- BO adsorbed on Al/Co-terminated CoAl(110): rev-vdW-DF2 shortest B–Co bond length between adsorbate and surface 1.89 Å, shortest B–Al bond length between adsorbate and surface 2.50 Å, internal B-O bond length of the adsorbate 1.27 Å